compound  symmetry  method  result
orthorhombic EuScO₃  -  r²SCAN shifted to the HSE06 gap  threshold energy for direct absorption of 1 per micrometer 3.16 eV; calculated absorption threshold measured from the band-gap energy 0.09 eV; threshold energy for direct absorption of 10 per micrometer 3.23 eV; α_dir(589 nm) 0.00 per μm; maximum theoretical PV efficiency for a 0.5-micrometer-thick absorber (direct absorption only) 3.1 %
La₂CuInSe₅  Cmc2₁  r2SCAN  44 component of the elastic stiffness tensor in Voigt notation 23.6 GPa; 55 component of the elastic stiffness tensor in Voigt notation 29.4 GPa; 66 component of the elastic stiffness tensor in Voigt notation 31.0 GPa